We ran r2SCAN on the (081) facet of orthorhombic Nb$_{3}$W$_{2}$B$_{6}$ (space group Cmmm, orthorhombic) and found that its surface energy per unit area is 2.72 J/m².
When tetragonal Ag$_{2}$BeSnTe$_{4}$ (space group I$\bar{4}$2m, tetragonal) is calculated with r2SCAN+rVV10, the incompressibility is 48 GPa.
When CdAu4Ge2S7 (space group Cc) is calculated with HSE06, the calculated E$_{g}$ (direct) is 2.13 eV and the calculated electronic band gap E$_{g}$ with SOC included is 2.06 eV.
We ran r2SCAN+rVV10 on tetragonal La$_{2}$Y$_{2}$O (space group P4/mmm, tetragonal) and found that its enthalpy of formation is -1.26 eV/atom.
We ran r2SCAN on the (110) facet of cubic Ta$_{3}$Rh (space group Pm$\bar{3}$n, cubic) and found that its surface energy per unit area is 3.11 J/m².
When cubic LiSr$_{4}$B$_{3}$N$_{6}$ (space group Im$\bar{3}$m, cubic) is calculated with r2SCAN, the incompressibility is 79 GPa.
When the (110) facet of tetragonal MnAl$_{3}$ (space group I4/mmm, tetragonal) is calculated with r2SCAN, the surface energy per unit area is 1.18 J/m².
We ran an optimally tuned hybrid with spin-orbit coupling on Ag2GaAlO4 (space group P-3m1) and found that its calculated E$_{g}$ is 3.18 eV.
We ran r2SCAN on cubic HfSb (space group P2$_{1}$3, cubic) and found that its G is 61 GPa and its modulus of elasticity is 155 GPa.
We ran r2SCAN on MnCo7 (space group P-6m2) and found that its calculated density is 8.74 g cm⁻³, its E$_{hull}$ (compound itself excluded from the hull) is 131 meV/atom, its cohesive energy of the solid is 4.47 eV/atom and its total DOS at the Fermi energy is 0.84 per eV per atom.
We ran r2SCAN+rVV10 on cubic Sc$_{6}$In$_{2}$N (space group Fm$\bar{3}$m, cubic) (remark: the magnetic order is undecided) and found that its magnetic moment per atom is 0.24 μB/atom.
We ran r2SCAN on Sm3SbO7 (space group Cmcm) (remark: without LO-TO splitting) and found that its highest Γ-point phonon frequency is 757 1/cm.
When cubic HfSi$_{26}$C$_{27}$ (space group F$\bar{4}$3m, cubic) is calculated with r2SCANh, the magnetic moment per atom is 0.00 μB/atom.
We ran r2SCAN on tetragonal MnFe$_{3}$Al$_{4}$ (space group P4/mmm, tetragonal) and found that its enthalpy of formation is -0.28 eV/atom.
We ran RPBE on the (001) facet of orthorhombic Y$_{3}$RhGa$_{3}$ (space group Cmcm, orthorhombic) (remark: on the second side of (001), next to Y, at a higher saddle than the lowest, with the bond at 1.21 Å) and found that its transition-state energy E$_{TS}$ for dissociative adsorption of N$_{2}$ with the RPBE functional is 0.303 eV.
When trigonal Ba$_{12}$La$_{7}$ScTi$_{8}$Nb$_{8}$O$_{60}$ (space group P3m1, trigonal) is calculated with r2SCAN, the atomic volume is 13.4 Å3/atom.
We ran r2SCAN+rVV10 on $\mathrm{Cu_{i}}$ in cubic ordered Mg$_{0.25}$Hg$_{0.75}$Te (space group P$\bar{4}$3m, cubic) (remark: may include the filling of a band) and found that its Cu–host binding energy for a single guest atom is -1.40 eV.
We ran HSE06 on hexagonal Ca$_{2}$PtO$_{4}$ (space group P$\bar{6}$2m, hexagonal) and found that its enthalpy of formation is -1.99 eV/atom.
When monoclinic Li$_{4}$Sr$_{3}$Si$_{2}$N$_{6}$ (space group C2/m, monoclinic) is calculated with HSE06, the calculated E$_{g}$ is 3.22 eV.
We ran r2SCAN+rVV10 on tetragonal ScVGe (space group I4/mmm, tetragonal) (treated as non-magnetic) and found that its calculated density is 5.53 g cm⁻³, its cohesive energy of the solid is 5.06 eV/atom and its total DOS at the Fermi energy is 1.051 per eV per atom.
We ran rVV10 on hexagonal GaS and found that its surface energy weighted by Wulff facet area fractions is 0.36 J/m², its largest {hkl} Wulff area fraction is 57 %, its flatness of the equilibrium crystal habit is 4.65, its elongation of the equilibrium crystal shape is 1, its sphericity of the equilibrium crystal shape is 0.65 and its nanoparticle formation energy (size 5 nm) is -0.579 eV/atom.
When rhombohedral MgTiF$_{6}$ (space group R$\bar{3}$, rhombohedral) is calculated with r2SCAN, the calculated density is 2.94 g cm⁻³, the E$_{hull}$ (compound itself excluded from the hull) is -62 meV/atom and the cohesive energy of the solid is 5.21 eV/atom.
When orthorhombic Sr$_{3}$Hf$_{2}$O$_{7}$ (space group Pbcn, orthorhombic) is calculated with r2SCAN+rVV10, the calculated density is 7.01 g cm⁻³, the E$_{hull}$ (compound itself excluded from the hull) is 10 meV/atom and the cohesive energy of the solid is 6.85 eV/atom.
We ran r2SCAN on orthorhombic La$_{2}$Zn$_{5}$Pb (space group Cmcm, orthorhombic) and found that its incompressibility is 69 GPa.
When CuCd2GaS4 (space group I-4) is calculated with r2SCAN, the G is 25 GPa and the modulus of elasticity is 68 GPa.
We ran r2SCAN+rVV10 on the (101) facet of orthorhombic LuRhGe (space group Pnma, orthorhombic) and found that its work function Φ is 3.35 eV.
We ran r2SCAN on the (010) surface of Zr2AlGe (space group P21/m) and found that its work function Φ is 3.83 eV.
When monoclinic Tl$_{2}$HfSe$_{3}$ (space group P2$_{1}$/m, monoclinic) is calculated with r2SCAN, the ion-clamped dielectric constant (r²SCAN) is 9.29.
When Ra2Ac2O5 (space group Cmce) is calculated with HSE06, the calculated E$_{g}$ is 4.48 eV.
We ran r2SCAN on the (10$\bar{1}$4) facet of trigonal Zr$_{9}$C$_{4}$O$_{2}$ (space group P$\bar{3}$c1, trigonal) and found that its work function Φ is 3.01 eV.
When the (11$\bar{1}$) facet of monoclinic Ba$_{2}$BiGa$_{11}$O$_{20}$ (space group Cm, monoclinic) is calculated with r2SCAN (remark: perhaps lowered by a distortion), the surface energy per unit area is 1.31 J/m².
We ran r2SCAN on the (120) facet of orthorhombic ordered Hg$_{0.25}$Zn$_{0.75}$O (space group Pmn2$_{1}$, orthorhombic) and found that its surface energy per unit area is 0.87 J/m².